Computed values

| crystal | case | theory | remark | result |
|---|---|---|---|---|
| clean NiSi(010) (Pnma setting, b the shortest axis) | surface Ni atom (bonded to 4 Si, and to 2 C of the adsorbate; 0.1 Å above the adsorbate-free surface's top heavy atom) beside intact adsorbed RuCp2, areal coverage of 0.89 per square nanometer | r2SCAN ΔSCF on r2SCAN+rVV10 geometries | its lab check passed, but had no case like this; the thin slab distorts; the surface is metastable, as it has a lower form; partly dissociated, with a bond stretched by over 18% | nickel 2p3/2 core-electron binding energy shift (ΔCEBE) from the same level in the substrate -0.74 eV; Ni 2p3/2 initial-state shift vs. the substrate line -0.73 eV; final-state relaxation term in BE(Ni 2p3/2) − BE(substrate Ni 2p3/2) -0.01 eV |
| bare Ni(111) surface | surface Ni atom (bonded to 9 Ni, and to Cl and Mo of the adsorbate; 0.1 Å above the adsorbate-free surface's top heavy atom; one of 2 alike) beside the adsorbed product of the step MoCl5 → MoCl4* + Cl*, areal coverage of 1.20 per square nanometer | r2SCAN ΔSCF on r2SCAN+rVV10 geometries | its lab check passed, but had no case like this; the product may have lower forms; about the mean of a spin-split line | nickel 2p3/2 core-electron binding energy shift (ΔCEBE) from the same level in the substrate -0.11 eV; Ni 2p3/2 initial-state shift vs. the substrate line -0.14 eV; final-state relaxation term in BE(Ni 2p3/2) − BE(substrate Ni 2p3/2) 0.03 eV |
| (-111)-oriented monoclinic HfO2 after surface hydroxylation (2.3 × 10¹⁴ terminal and 2.3 × 10¹⁴ bridging OH groups/cm²) | Ni atom (in C3NiO3; bonded to 3 C, and to O of the surface) of the adsorbed product of the step Ni(CO)4 → Ni(CO)3* + CO, areal coverage of 0.76 per square nanometer | PBEsol ΔSCF on r2SCAN+rVV10 geometries | not checked against measurements; the product may have lower forms; less sure for a transition metal in a compound | Ni 2p3/2 chemical shift referenced to the nickel atom bonded to 4 C in the free Ni(CO)4 molecule -2.02 eV |